{"compound": "ZrTa2Rh9", "space_group": "P-3m1", "system": "-2% uniaxial strain along [11-20]", "method": "r2SCAN", "mean atomic volume [Å³/atom]": 15}
{"compound": "Cd3Hg2STe4", "space_group": "R3m", "method": "PBEsol", "mean atomic volume [Å³/atom]": 32}
{"compound": "Cd₃SeSTe", "space_group": "C222₁, No. 20", "method": "BEEF-vdW", "mean atomic volume [Å³/atom]": 31}
{"compound": "B₂AsSb", "space_group": "R3m, No. 160", "system": "constrained to the B₂PSb lattice", "method": "r2SCAN", "lowest zone-center optical phonon frequency (negative if imaginary) [cm^-1]": 84.25}
{"compound": "CdRb₂F₂I₂", "space_group": "I4/mmm, No. 139", "system": "-1% isotropic strain within the (001) plane", "method": "CAM-B3LYP", "calculated band gap [eV]": 6.4}
{"compound": "SnMg₃S₄", "space_group": "P4/mmm, No. 123", "method": "PBEsol+D3(BJ)", "D(E) averaged from about 0.2 eV below to about 0.2 eV above E_F [states/eV per atom]": 0.023}
{"compound": "Al₃CuTi₂", "space_group": "R3̄m, No. 166", "method": "EAM (force field)", "remark": "doubtful: it relaxed to a cell whose proportions differ from the given one's by over 8%", "arithmetic mean of the Voigt and Reuss shear moduli [GPa]": 24.82, "aggregate Young's modulus Y (VRH) [GPa]": 66.37, "c11 [GPa]": 101.0, "c12 [GPa]": 50.62, "c13 [GPa]": 52.84, "c33 [GPa]": 96.01}
{"compound": "InLi₂CaS₄", "space_group": "I4̄2m, No. 121", "system": "constrained to the CaAg₂InS₄ lattice", "method": "r2SCAN", "D(E) averaged from about 0.2 eV below to about 0.2 eV above E_F [states/eV per atom]": 0.931}